Simulation summary

## Al<sub>2</sub>CuNiPt<sub>2</sub>Ti<sub>2</sub> (space group #115), under 5 GPa
DFT-r2SCAN results
density of electronic states g(E) within roughly 0.2 eV on either side of the Fermi level: 0.584 states/eV per atom

## hcp elemental magnesium, -2.4% uniaxial strain parallel to [11-20]
AM05 results
density of electronic states g(E) within roughly 0.2 eV on either side of the Fermi level: 0.400 states/eV per atom
average v<sub>F</sub>: 9.253 10⁵ m/s
intraband plasma frequency ω<sub>p</sub> (isotropic average): 7.609 eV
mean ρ<sub>0</sub> × λ over crystal directions: 9.676 10⁻¹⁶ Ω m²
total energy per atom referenced to zero strain: 2.235 meV atom⁻¹
uniaxial stress (+ tensile, − compressive): -1.096 GPa

## AlHf<sub>2</sub>C (space group #166), in the Hf<sub>2</sub>GaC lattice
DFT-r2SCAN results
density of electronic states g(E) within roughly 0.2 eV on either side of the Fermi level: 0.256 states/eV per atom
average v<sub>F</sub>: 6.616 10⁵ m/s

## Mg3Pt2Au (space group P4/mmm), +1.5% biaxial strain in the (110) plane, other dimensions held
DFT-PBEsol results
density of electronic states g(E) within roughly 0.2 eV on either side of the Fermi level: 0.253 states/eV per atom
total energy per atom referenced to zero strain: 5.720 meV atom⁻¹
mean in-plane stress σ<sub>∥</sub> (positive = tensile): 3.651 GPa

## iron monosilicide (space group #191)
HISS results
density of electronic states g(E) within roughly 0.2 eV on either side of the Fermi level: 0.290 states/eV per atom
maximum site-projected spin moment: 2.740 Bohr magnetons

## rutile VO2 (space group P42/mnm)
LDA+U results
density of electronic states g(E) within roughly 0.2 eV on either side of the Fermi level: 0.615 states/eV per atom
electron spin polarization in an energy window around E<sub>F</sub>: 100 %
maximum site-projected spin moment: 1.146 Bohr magnetons

## WTaGeSi<sub>3</sub> (space group #99)
WC results
density of electronic states g(E) within roughly 0.2 eV on either side of the Fermi level: 0.231 states/eV per atom

## Sr<sub>2</sub>N<sub>2</sub>H (space group #15)
MVS results
density of electronic states g(E) within roughly 0.2 eV on either side of the Fermi level: 0.349 states/eV per atom

## Co<sub>3</sub>ScB<sub>2</sub> (space group #191)
HSE12s results
density of electronic states g(E) within roughly 0.2 eV on either side of the Fermi level: 0.241 states/eV per atom

## La<sub>4</sub>O (space group #221)
HISS results
density of electronic states g(E) within roughly 0.2 eV on either side of the Fermi level: 1.006 states/eV per atom

## PtIr<sub>2</sub> (space group #71), in the Ir<sub>2</sub>Ni lattice
DFT-r2SCAN results
density of electronic states g(E) within roughly 0.2 eV on either side of the Fermi level: 0.939 states/eV per atom
average v<sub>F</sub>: 5.710 10⁵ m/s
intraband plasma frequency ω<sub>p</sub> (isotropic average): 9.125 eV
mean ρ<sub>0</sub> × λ over crystal directions: 4.271 10⁻¹⁶ Ω m²

## W<sub>3</sub>Nb<sub>2</sub>V (space group #123)
r2SCAN+SOC results
density of electronic states g(E) within roughly 0.2 eV on either side of the Fermi level: 0.727 states/eV per atom

## NbZrHfTe<sub>6</sub> (space group #156), (0001) plane strained biaxially by +0.8%
HSE03 results
density of electronic states g(E) within roughly 0.2 eV on either side of the Fermi level: 0.381 states/eV per atom

## Zn<sub>5</sub>S<sub>3</sub>Se<sub>2</sub> (space group #166)
DFT-HSE06 results
density of electronic states g(E) within roughly 0.2 eV on either side of the Fermi level: 0.051 states/eV per atom

## CrTaC (space group #156)
DFT-PBEsol results
density of electronic states g(E) within roughly 0.2 eV on either side of the Fermi level: 0.433 states/eV per atom
average v<sub>F</sub>: 3.951 10⁵ m/s

## Fe3Al (space group Fm-3m), +3.6% biaxial strain in the (111) plane, other dimensions held
DFT-PBEsol results
density of electronic states g(E) within roughly 0.2 eV on either side of the Fermi level: 0.972 states/eV per atom
average v<sub>F</sub>: 2.383 10⁵ m/s
electron spin polarization in an energy window around E<sub>F</sub>: -50.80 %
maximum site-projected spin moment: 2.445 Bohr magnetons
total energy per atom referenced to zero strain: 40.22 meV atom⁻¹
mean in-plane stress σ<sub>∥</sub> (positive = tensile): 14.49 GPa
experimental value: unstrained Fe3Al (D03, Fm-3m): ordered moment 1.46 μB (for Fe, Fe1 site)

## CrVMoTaC<sub>2</sub> (space group #99), +2% uniaxial strain parallel to [110]
DFT-r2SCAN results
density of electronic states g(E) within roughly 0.2 eV on either side of the Fermi level: 0.499 states/eV per atom
total energy per atom referenced to zero strain: 7.650 meV atom⁻¹
uniaxial stress (+ tensile, − compressive): 10.51 GPa

## CrInO<sub>2</sub> (space group #166), (11-20) plane strained biaxially by +0.5%
DFT-PBEsol results
density of electronic states g(E) within roughly 0.2 eV on either side of the Fermi level: 0.344 states/eV per atom
average v<sub>F</sub>: 2.516 10⁵ m/s
electron spin polarization in an energy window around E<sub>F</sub>: 66.62 %
maximum site-projected spin moment: 2.463 Bohr magnetons
total energy per atom referenced to zero strain: 0.541 meV atom⁻¹
mean in-plane stress σ<sub>∥</sub> (positive = tensile): 1.331 GPa

## LaCoAs (space group I41md), on the lattice of LaRhAs
DFT-PBEsol results
density of electronic states g(E) within roughly 0.2 eV on either side of the Fermi level: 1.023 states/eV per atom
electron spin polarization in an energy window around E<sub>F</sub>: -23.84 %
maximum site-projected spin moment: 0.349 Bohr magnetons

## Pb3BeN2O (space group P4/mmm)
DFT-HSE06 results
density of electronic states g(E) within roughly 0.2 eV on either side of the Fermi level: 0.175 states/eV per atom

## Cu<sub>4</sub>PdSr (space group #216)
DFT (LDA) results
density of electronic states g(E) within roughly 0.2 eV on either side of the Fermi level: 0.232 states/eV per atom

## Bi<sub>2</sub>Pt<sub>2</sub>Pd (space group #166), (0001) plane strained biaxially by +1%
DFT (LDA) results
density of electronic states g(E) within roughly 0.2 eV on either side of the Fermi level: 0.430 states/eV per atom
total energy per atom referenced to zero strain: 2.158 meV atom⁻¹
mean in-plane stress σ<sub>∥</sub> (positive = tensile): 1.665 GPa

## Ni<sub>5</sub>CoPtMn (space group #123)
r2SCAN+rVV10 results
density of electronic states g(E) within roughly 0.2 eV on either side of the Fermi level: 0.912 states/eV per atom
electron spin polarization in an energy window around E<sub>F</sub>: -66.40 %
maximum site-projected spin moment: 3.637 Bohr magnetons

## OsYH<sub>6</sub> (space group #166)
SCAN+rVV10 results
density of electronic states g(E) within roughly 0.2 eV on either side of the Fermi level: 0.087 states/eV per atom
electron spin polarization in an energy window around E<sub>F</sub>: -65.74 %
maximum site-projected spin moment: 0.865 Bohr magnetons